DFT results

| formula | space group | theory | result |
|---|---|---|---|
| monoclinic Ba2CrNbS6 | #12 | r2SCAN meta-GGA | nearest-neighbour Cr–S distance 2.39 Å; nearest-neighbour Nb–S distance 2.44 Å; nearest-neighbour Ba–S distance 3.14 Å |
| two-layer pseudowollastonite (monocalcium silicate) | - | r2SCAN meta-GGA | nearest-neighbour Si–O distance 1.59 Å; nearest-neighbour Ca–O distance 2.27 Å |
| rhombohedral Sc2SiS | #166 | r2SCAN meta-GGA | nearest-neighbour Sc–S distance 2.68 Å; nearest-neighbour Sc–Si distance 2.68 Å |
| Cs4KLiGa2F12 | R-3m | r2SCAN meta-GGA | nearest-neighbour Ga–F distance 1.88 Å; nearest-neighbour Li–F distance 2.02 Å; nearest-neighbour K–F distance 2.55 Å; nearest-neighbour Cs–F distance 3.14 Å |
| double perovskite strontium magnesium tungstate | #87 | r2SCAN meta-GGA | nearest-neighbour W–O distance 1.92 Å; nearest-neighbour Mg–O distance 2.06 Å; nearest-neighbour Sr–O distance 2.61 Å |
| orthorhombic MgZnTe2 | #31 | r2SCAN+rVV10 | nearest-neighbour Zn–Te distance 2.64 Å; nearest-neighbour Mg–Te distance 2.76 Å |
| monoclinic GeOSe | #14 | r2SCAN+rVV10 | nearest-neighbour Ge–O distance 1.76 Å; nearest-neighbour Ge–Se distance 2.34 Å |
| tetragonal GaMoSbO6 | #102 | r2SCAN meta-GGA | nearest-neighbour Ga–O distance 1.98 Å; nearest-neighbour Sb–O distance 1.99 Å; nearest-neighbour Mo–O distance 2.00 Å |